Calculated properties

1. CdPbHg6Se8 (Pm): HSE06 (remark: doubtful: it includes the strain energy of another functional's geometry) ΔE_mix vs. Pmn21 CdHg3Se4 and Pmn21 PbHg3Se4 3.202 meV atom⁻¹